crystal  symmetry  theory  hole mass (harmonic mean over directions) [m_e]
Al4GaAs5  I-4, tetragonal  PBEsol  0.204